Calculated properties

formula & system & method & remark & net spin moment (charge state +4) [μB] \\
\hline
O vacancy with 2 N in place of 2 O beside it near the interface of amorphous HfO2 on monolayer WS2 & 1.1 Å into the a-HfO2 from interface 1 & HSE06+D3(BJ) & one site in one model; involves a charge at which two N have bonded as N2 or its anion; the defect moves or rebonds away from this site & 0.00 \\